{"formula": "Ca2Pt4CuSb3", "sg": "P-4m2", "xc": "DFT-r2SCAN", "ρ × λ (worst axis) [×10⁻¹⁶ Ω m²]": 28.5}
{"formula": "MgCoGe", "sg": "Pnma, #62", "xc": "DFT-r2SCAN", "ρ × λ (worst axis) [×10⁻¹⁶ Ω m²]": 50.4}
{"formula": "Sr6InAl2", "sg": "Immm, #71", "xc": "DFT-r2SCAN", "ρ × λ (worst axis) [×10⁻¹⁶ Ω m²]": 86.4, "spin polarization of the current [%]": 39}
{"formula": "InGa2", "sg": "I4/mmm, #139", "xc": "DFT-r2SCAN", "ρ × λ (worst axis) [×10⁻¹⁶ Ω m²]": 8.47}
{"formula": "YZrPd4Al2", "sg": "P-6m2", "xc": "DFT-r2SCAN", "ρ × λ (worst axis) [×10⁻¹⁶ Ω m²]": 19.3}
{"formula": "Ba3Pd2Ag", "sg": "R-3c, #167", "xc": "DFT-r2SCAN", "ρ × λ (worst axis) [×10⁻¹⁶ Ω m²]": 47.1}
{"formula": "NiRhO2", "sg": "Pmmm, #47", "xc": "r²SCAN+U", "ρ × λ (worst axis) [×10⁻¹⁶ Ω m²]": 29.6}
{"formula": "Ni9Sn2Te", "sg": "P4/mmm, #123", "xc": "DFT-r2SCAN", "ρ × λ (worst axis) [×10⁻¹⁶ Ω m²]": 39.5}
{"formula": "SrMg2Sn4", "sg": "C2/c, #15", "xc": "DFT-r2SCAN", "ρ × λ (worst axis) [×10⁻¹⁶ Ω m²]": 38.9}
{"formula": "Sc2VGaN", "sg": "P4/mmm, #123", "xc": "DFT-r2SCAN", "ρ × λ (worst axis) [×10⁻¹⁶ Ω m²]": 23.6}
{"formula": "BaAu11Al", "sg": "C2/m, #12", "xc": "DFT-r2SCAN", "ρ × λ (worst axis) [×10⁻¹⁶ Ω m²]": 25.7}
{"formula": "Ti4AuC3", "sg": "P63/mmc, #194", "xc": "DFT-r2SCAN", "ρ × λ (worst axis) [×10⁻¹⁶ Ω m²]": 19.0}
{"formula": "BaNi2Al5", "sg": "Immm, #71", "xc": "DFT-r2SCAN", "ρ × λ (worst axis) [×10⁻¹⁶ Ω m²]": 24.9}
{"formula": "In2Ga2Ge", "sg": "P4/mbm, #127", "xc": "DFT-r2SCAN", "ρ × λ (worst axis) [×10⁻¹⁶ Ω m²]": 13.7}
{"formula": "Ca2Zn4Ga3Si", "sg": "P-4m2", "xc": "DFT-r2SCAN", "ρ × λ (worst axis) [×10⁻¹⁶ Ω m²]": 21.4}
{"formula": "UNpIr6", "sg": "P4/mmm, #123", "xc": "DFT-r2SCAN", "ρ × λ (worst axis) [×10⁻¹⁶ Ω m²]": 15.6}